Formula; System; Functional; Remark; Result
bare W(110) surface; "reaction AlEt3 → AlEt2* + Et* (AlEt3 = triethylaluminium) at a full inhibitor layer of aniline (bound by aniline → C6H6N* + ½ H2; 2.7 per nm²), 1.48 nm² cell"; rev-vdW-DF2//r2SCAN+rVV10; not checked against measurements; ΔE_rxn (separated reactants → adsorbed products) 0.57 eV
chlorine-functionalized SiO₂(101) in the α-cristobalite phase with 4.9 Cl per nm²; reaction Cl* + Hf(MeCp)2Me(OMe) → Me* + Hf(MeCp)2Cl(OMe) (Hf(MeCp)2Me(OMe) = methoxo(methyl)bis(methylcyclopentadienyl)hafnium), 1.63 nm² cell, gas at 10 Pa; transition-state theory on r2SCAN+rVV10; "this method missed its lab check on sticking probabilities; a higher saddle may lie on the way; with estimated vibrations"; "log₁₀ of the Arrhenius prefactor for the surface reaction starting from the adsorbed state, in s⁻¹, at 250 °C 9.4; log10 of the surface reaction rate constant relative to the adsorbed state, k in s⁻¹, T = 250 °C -1.6"
disordered RuO2 layer on Ru(0001), with 3.8 OH per nm² (a model of ruthenium's native oxide); "HfCl4 adsorbed on a full inhibitor layer of pyridine (bound by pyridine → pyridine*; 1.9 per nm²), less one molecule per cell,, 1.57 nm² cell"; rev-vdW-DF2//r2SCAN+rVV10; "not checked against measurements; a better pose may have been missed; its electronic state is in doubt; one patch of a glass that a learned potential made"; ΔE_ads for the molecularly adsorbed state (negative = stable) -2.31 eV
amorphous MoO3 with 4.1 OH per nm² (a model of molybdenum's native oxide); "reaction O-[C4H12NSi]* + HfCl4 → O-HfCl3* + [C4H12NSi]Cl at a full inhibitor layer of bis(dimethylamino)dimethylsilane (bound by SiMe2(NMe2)2 + H* → SiC4H12N* + C2H7N; 2.0 per nm²), 1.46 nm² cell, gas at 10 Pa"; transition-state theory on HSE06-D3(BJ)//r2SCAN+rVV10; "not checked against measurements; an unconfirmed saddle; one patch of a glass that a learned potential made; with estimated vibrations"; log10 of the surface reaction rate constant relative to the adsorbed state, k in s⁻¹, T = 250 °C 1.8
bare Ru(0001) surface; "reaction HfCp2Me2 → Hf(C5H5)Me2* + C5H5* (HfCp2Me2 = bis(cyclopentadienyl)dimethylhafnium) at a full inhibitor layer of acetic acid (bound by AcOH → C2H3O2* + ½ H2; 7.6 per nm²), 1.57 nm² cell, gas at 10 Pa"; transition-state theory on rev-vdW-DF2//r2SCAN+rVV10; "not checked against measurements; a structure isn't fully relaxed; a surface atom is drawn up, over an unknown barrier; from a constrained structure, not a true saddle; the inhibitors move aside, over an unknown barrier; the top may be a constrained point on the way into the layer; with estimated vibrations"; log10 of the surface reaction rate constant relative to the adsorbed state, k in s⁻¹, T = 250 °C -52.0
clean (100) surface of TiN; "reaction Ru(tmm)(CO)3 → Ru(tmm)(CO)2* + CO* (Ru(tmm)(CO)3 = tricarbonyl(trimethylenemethane)ruthenium) at a full inhibitor layer of isopropanol (bound by iPrOH → C3H7O* + ½ H2; 5.0 per nm²), less one molecule per cell,, 1.78 nm² cell"; optB88-vdW//r2SCAN+rVV10; "not checked against measurements; from a constrained structure, not a true saddle; the top may be a constrained point on the way into the layer"; "ETS relative to the separated reactants 0.69 eV; TS energy on the inhibited surface relative to that on the uninhibited surface, each at its best site 1.26 eV"
bare noncrystalline HfO₂; reaction Mo(PhEt)2 → Mo(PhEt)* + PhEt (Mo(PhEt)2 = bis(ethylbenzene)molybdenum), 1.19 nm² cell; r2SCAN+rVV10; "this method missed its lab check on barriers; a higher saddle may lie on the way; a lower path may exist; an unconfirmed saddle; crowded by its periodic images; one patch of a glass that a learned potential made"; energy barrier with respect to the adsorbed state 1.72 eV
Si₀.₅Ge₀.₅(100) carrying OH on the Si and H on the Ge of each dimer, alternately on either side of the row; reaction O-H* + Ru(EtCp)2 → O-Ru(EtCp)* + EtCpH (Ru(EtCp)2 = bis(ethylcyclopentadienyl)ruthenium), 1.22 nm² cell; r2SCAN+rVV10; one random arrangement of the alloy; length of the Ru-O bond created by the reaction, measured in the product 1.91 Å
(0001)-oriented hexagonal La₂O₃ with a hydroxyl-terminated surface carrying 10.0 OH sites per nm²; "reaction MoCl5 → MoCl4* + Cl* at a full inhibitor layer of aniline (bound by aniline + OH* → C6H6N* + H2O; 3.3 per nm²), less one molecule per cell,, 1.20 nm² cell, gas at 10 Pa"; transition-state theory on optB88-vdW//r2SCAN+rVV10; "not checked against measurements; a surface atom is drawn up, over an unknown barrier; from a constrained structure, not a true saddle; other bonds change too; the slab has a lower form; the surface has many forms, and lower ones may exist; with estimated vibrations"; log10 of the fraction of impinging molecules that react at 400 °C 0.0
bare Cu(100) surface; "reaction MoCl5 → MoCl5* (between the inhibitors) at a full inhibitor layer of butanethiol (bound by BuSH → C4H9S* + ½ H2; 5.9 per nm²), less one molecule per cell,, 1.01 nm² cell, gas at 10 Pa"; transition-state theory on optB88-vdW//r2SCAN+rVV10; "not checked against measurements; from a constrained structure, not a true saddle; the adsorbed precursor is ionized, so this holds only at about one per cell; the inhibitors move aside, over an unknown barrier; the reference layer relaxed to a lower form; the top may be a constrained point on the way into the layer; with estimated vibrations"; "Arrhenius activation energy at 400 °C, relative to the adsorbed state 0.50 eV; log10 of the surface reaction rate constant relative to the adsorbed state, k in s⁻¹, T = 400 °C 8.4; log10 of the one-way (forward) rate per site in s⁻¹ at 400 °C, with no reverse reaction 4.1"
4H-SiC(0001) with each outermost Si atom capped by a single OH; reaction O-H* + Ru(PhEt)(Et-chd) → O-Ru(PhEt)(Et-chd·H)* (Ru(PhEt)(Et-chd) = (1-ethyl-1,4-cyclohexadiene)(ethylbenzene)ruthenium), 0.98 nm² cell; r2SCAN+rVV10; on the hexagonally stacked one of this polytype's two terraces; "length of the H-C bond created by the reaction, measured in the product 1.16 Å; length of the Ru-O bond created by the reaction, measured in the product 2.16 Å"
Si(100)-2×1:H, with a single H on every dimer atom; reaction Si-H* + Mo(NtBu)2(NMe2)2 → Si-NMe2* + MoH(NtBu)2(NMe2) (Mo(NtBu)2(NMe2)2 = bis(tert-butylimido)bis(dimethylamido)molybdenum), 2.36 nm² cell, gas at 10 Pa; transition-state theory on rev-vdW-DF2//r2SCAN+rVV10; "this method missed its lab check on sticking probabilities; a lower path may exist; with estimated vibrations"; "log10(r_net / s⁻¹) per site at 150 °C, competing reactions neglected -6.3; log10(r_net / s⁻¹) per site at 250 °C, competing reactions neglected -5.6; log10(r_net / s⁻¹) per site at 350 °C, competing reactions neglected -5.0; log10(r_net / s⁻¹) per site at 450 °C, competing reactions neglected -4.6"
bare Mo(110); "reaction [C7H15F3NSi]* + MoCl5 → Cl* + [C7H15F3NSi]MoCl4* at a full inhibitor layer of (dimethylamino)dimethyl(3,3,3-trifluoropropyl)silane (bound by SiMe2(C2H4CF3)(NMe2) → SiC7H15NF3* + ½ H2; 2.0 per nm²), 1.54 nm² cell"; rev-vdW-DF2//r2SCAN+rVV10; "not checked against measurements; the top may be a constrained point on the way into the layer"; ETS relative to the separated reactants -1.07 eV
amorphous Ta2O5 with 4.7 OH per nm², carrying the product of O-H* + Ru(acac)2(CO)2 → O-Ru(acac)(CO)2* + Hacac; reaction Ru(acac)(CO)2* + H2 → RuH(CO)2* + Hacac, 1.27 nm² cell; r2SCAN+rVV10; "one patch of a glass that a learned potential made; the precursor's own reaction is doubtful; the reference surface relaxed to a lower form; the slab has a lower form"; length of the Ru-H bond created by the reaction, measured in the product 1.55 Å
clean Mo(110) compared with amorphous SiO₂ with an OH density of 4.1 nm⁻²; initial uptake of AlCl3 with no inhibitor, precursor at 10 Pa; transition-state theory on r2SCAN+rVV10 (no better than guessing on published processes); "this method missed its lab check on sticking probabilities; first steps on ideal surfaces, not a film's selectivity; one patch of a glass that a learned potential made; the reference surface relaxed to a lower form; the slab has a lower form; this approach missed its lab check on selectivity; uptake on Mo(110) may be too high; uptake on SiO2 may be too high"; "log10 of the relative uptake rate on Mo(110) versus SiO₂ at 150 °C 0.0; log10 of the relative uptake rate on Mo(110) versus SiO₂ at 250 °C 0.0; log10 of the relative uptake rate on Mo(110) versus SiO₂ at 350 °C 0.0"
bare Co(0001); "reaction Hf(NMe2)4 → Hf(NMe2)3* + NMe2* (Hf(NMe2)4 = tetrakis(dimethylamido)hafnium) at a full inhibitor layer of butanal (bound by butanal → C4H7O* + ½ H2; 6.1 per nm²), less one molecule per cell,, 1.47 nm² cell, gas at 10 Pa"; transition-state theory on r2SCAN+rVV10; "not checked against measurements; a structure isn't fully relaxed; from a constrained structure, not a true saddle; the reference layer relaxed to a lower form; with estimated vibrations"; "log₁₀ of the Arrhenius prefactor for the surface reaction starting from the adsorbed state, in s⁻¹, at 250 °C 9.9; log10 of the surface reaction rate constant relative to the adsorbed state, k in s⁻¹, T = 250 °C -29.9"
bare Pt(111) surface; "H2 adsorbed on a full inhibitor layer of butanethiol (bound by BuSH → C4H9S* + ½ H2; 5.4 per nm²), 1.67 nm² cell, gas at 10 Pa"; transition-state theory on optB88-vdW//r2SCAN+rVV10; "r2SCAN+rVV10 missed its lab check on layers' densities and losses; the reference surface relaxed to a lower form"; lg θeq for molecular adsorption at 250 °C, with no reactions considered -6.0
clean (100) surface of TiC; Mo(CO)6 adsorbed, 1.21 nm² cell; rev-vdW-DF2//r2SCAN+rVV10; not checked against measurements; ΔE_ads for the molecularly adsorbed state (negative = stable) -1.18 eV
w-CoO(0001) with a bridging OH density of 5.7 × 10¹⁴ cm⁻² (Co native oxide model); bis(cyclopentadienyl)dimethylhafnium adsorbed, 1.40 nm² cell, gas at 10 Pa; transition-state theory on optB88-vdW//r2SCAN+rVV10; "not checked against measurements; this method nearly closes the oxide's gap"; lg θeq for molecular adsorption at 250 °C, with no reactions considered -6.1
a-Al₂O₃ with a surface OH coverage of 7.2 per nm²; "reaction O-H* + ZnEt2 → O-ZnEt* + C2H6 (ZnEt2 = diethylzinc) at a full inhibitor layer of aniline (bound by aniline + OH* → C6H6N* + H2O; 4.5 per nm²), less one molecule per cell,, 1.11 nm² cell, gas at 10 Pa"; transition-state theory on rev-vdW-DF2//r2SCAN+rVV10; "not checked against measurements; crowded by its periodic images; one patch of a glass that a learned potential made; the slab has a lower form; with estimated vibrations"; "Arrhenius activation energy at 250 °C, relative to the adsorbed state 0.91 eV; log10 of the surface reaction rate constant relative to the adsorbed state, k in s⁻¹, T = 250 °C 2.0"
a-TiO₂ with a surface OH coverage of 4.1 per nm²; reaction Ru(acac)2(CO)2 → Ru(acac)2(CO)* + CO (Ru(acac)2(CO)2 = bis(acetylacetonato)dicarbonylruthenium), 1.46 nm² cell; HSE06-D3(BJ)//r2SCAN+rVV10; "r2SCAN+rVV10 missed its lab check on barriers; a lower, reacted state exists; one patch of a glass that a learned potential made"; energy barrier with respect to the adsorbed state 1.40 eV
GaN(0001), with OH on three in four of the top Ga atoms and H2O on the rest; reaction MoF6 → MoF5* + F*, 1.05 nm² cell; r2SCAN+rVV10; "this method missed its lab check on barriers; other bonds change too; the polar slab has an unscreened field; the saddle may be that of another motion; the slab has a lower form"; ETS relative to the separated reactants -0.48 eV